DFT results

crystal	space group	functional	result
Li$_2$PbGeSe$_4$	I$\bar{4}$2m, tetragonal	r2SCAN shifted to the HSE06 gap	computed absorption onset relative to the band gap 0.22 eV; energy at which direct absorption first reaches 10 per micrometre 2.75 eV; α$_{dir}$(589 nm) 0.00 per μm; theoretical maximum power conversion efficiency of a 0.5 μm thick solar cell from direct absorption 9.9 %
ScCo$_4$Ru	F$\bar{4}$3m, cubic	r²SCAN	rigidity modulus 69.5 GPa; tensile modulus 185 GPa; Poisson's ratio (μ) 0.33; density 8.26 g cm⁻³; bulk modulus −V(∂P/∂V) 187 GPa; elastic anisotropy index Aᵁ 1.1
YCu$_4$Ag	F$\bar{4}$3m, cubic	r²SCAN	PDOS(E$_F$) of yttrium 4d orbitals per eV per atom of Y 1.13; PDOS(E$_F$) of copper 3d orbitals per eV per atom of Cu 0.19; PDOS(E$_F$) of silver 4d orbitals per eV per atom of Ag 0.026
BaNp(PO$_4$)$_2$	C2/c, monoclinic	r2SCAN+U	largest on-site spin moment (sphere-integrated) 2.67 Bohr magnetons
IrPt$_5$Zn$_6$	P2/m, monoclinic	r²SCAN	real relative permittivity (n² − k²) at 633 nm -6.1; absorptive part ε$_2$ of the complex permittivity for 633 nm light 15
K$_2$PdH$_4$	I4/mmm, tetragonal	r2SCAN shifted to the HSE06 gap	refractive index for 589 nm light polarised normal to the c axis 1.79; n$_c$(589 nm) 1.75
CrS$_2$IO$_8$	C2/m, monoclinic	r2SCAN+U	computed minimum direct band gap 1.91 eV; computed E$_{gap}$ with SO coupling 1.76 eV
Ba$_3$CaSn$_2$O$_9$	P$\bar{3}$m1, trigonal	r²SCAN	saturation magnetisation μ_0M_s 0.10 T; Fermi-level spin polarization -100 %
Ca$_2$Pd$_4$Sn$_3$Ge	P$\bar{4}$m2, tetragonal	r²SCAN	Pd–Sn nearest-neighbor distance 2.61 Å; Pd–Ge nearest-neighbor distance 2.62 Å; Ca–Pd nearest-neighbor distance 3.40 Å
CaCu	R$\bar{3}$m, rhombohedral	r2SCAN+rVV10	Cu NQCC (absolute value) 22.6 MHz; highest-frequency Cu NQR line 11.3 MHz
K$_2$ZnTiSe$_4$	I$\bar{4}$, tetragonal	HSE06	computed minimum direct band gap 2.50 eV; computed E$_{gap}$ with SO coupling 2.27 eV
PbHfBr$_6$	C2/m, monoclinic	r2SCAN+rVV10	Hf–Br nearest-neighbor distance 2.59 Å; Pb–Br nearest-neighbor distance 3.00 Å
Rb$_2$ThPuSe$_4$	P2/m, monoclinic	r2SCAN+rVV10	magnetic moment 0.00 Bohr magnetons per atom
BaCu2InSe4	I-42m	r2SCAN+rVV10	Cu NQCC (absolute value) 10.4 MHz; highest-frequency Cu NQR line 5.18 MHz; electric field gradient V$_{zz}$ at In -3.56 ×10²¹ V/m²; EFG asymmetry parameter η at the In site 0.00; In NQCC (absolute value) 66.4 MHz; highest-frequency In NQR line 11.1 MHz
SrPdCr2O8	P-3	r²SCAN	DOS effective mass m$_d$* of the conduction band 11 mₑ; 300 K effective density of conduction-band states N$_C$ 8.7e+20 cm⁻³; energy difference from the first conduction band to the next with the same spin 0.03 eV; energy distance to the bottom of the conduction band of opposite spin 0.51 eV; hole effective mass 4.9 mₑ; m*$_{DOS}$,h 5.6 mₑ
CaPd$_5$Ga$_2$	Immm, orthorhombic	r²SCAN	number of electrons in occupied 4d states per Pd atom 9.4; Pd 4d-band center vs. E$_F$ (occupied states) -2.97 eV; number of electrons in occupied 4s states per Ga atom 1.3; Ga 4s-band center vs. E$_F$ (occupied states) -6.70 eV; number of electrons in occupied 4p states per Ga atom 2.1; Ga 4p-band center vs. E$_F$ (occupied states) -3.50 eV
TiIrCu	Cmcm, orthorhombic	r²SCAN	computed E$_{gap}$ with SO coupling 0.00 eV
Ba$_7$Fe$_6$S$_{14}$	C2/c, monoclinic	r2SCAN+rVV10	average Bader volume of Ba 26.9 Å³; average Bader volume of Fe 12.1 Å³; average Bader volume of S 30.2 Å³
MgGa2As2	P2/m	r²SCAN	computed E$_g$ 0.00 eV
Ba$_2$Si	Fm$\bar{3}$m, cubic	HSE06	computed E$_g$ 0.39 eV
TbNb$_6$Sn$_6$	P6/mmm, hexagonal	r²SCAN	bulk resistivity times mean free path along the axis where the product is largest 65.1 ×10⁻¹⁶ Ω m²
Ba$_4$Sn$_3$VO$_{12}$	I4/mmm, tetragonal	r2SCAN+U	heat of formation -2.62 eV atom⁻¹
VRhSn	F$\bar{4}$3m, cubic	r2SCAN + SOC	valence-band spin splitting 130 meV; conduction band spin-splitting energy 0.00 meV
Y$_3$Sb$_2$S	Immm, orthorhombic	r2SCAN+rVV10	interband imaginary permittivity ε″ at 3 eV 9.4; interband imaginary permittivity ε″ at 5 eV 8.5